First-principles data

transition-state theory on rev-vdW-DF2//r2SCAN+rVV10 run on bare (111) face of copper, reaction 2 CH3SO3* → C2H6SO3* + SO3* at a full inhibitor layer of methanesulfonic acid (bound by MeSO3H → CH3SO3* + ½ H2; 5.4 per nm²), 1.48 nm² periodic slab model (remark: r2SCAN+rVV10 missed its lab check on layers' densities and losses; faster ways of decomposing weren't searched; other bonds change too; the product can fall back, so it assumes a further step that takes 1 s; the products may lie far above their lowest places; with estimated vibrations) finished: log10 of the net rate per site in s⁻¹ at 150 °C, for this reaction in the absence of competing ones = -9.8, log10 of the net rate per site in s⁻¹ at 250 °C, for this reaction in the absence of competing ones = -7.9, log10 of the net rate per site in s⁻¹ at 350 °C, for this reaction in the absence of competing ones = -6.7, log10 of the net rate per site in s⁻¹ at 450 °C, for this reaction in the absence of competing ones = -5.8
transition-state theory on HSE06-D3(BJ)//r2SCAN+rVV10 run on amorphous MoO3 slab with a surface OH density of 4.1 per nm², modeling the native oxide on molybdenum, HfCl4 adsorbed on a full inhibitor layer of bis(dimethylamino)dimethylsilane (bound by SiMe2(NMe2)2 + H* → SiC4H12N* + C2H7N; 2.0 per nm²), surface cell area 1.46 nm², p = 10 Pa (remark: not checked against measurements; one patch of a glass that a learned potential made; with estimated vibrations) finished: log10 θeq of the intact molecule at 250 °C, neglecting reactions = -4.8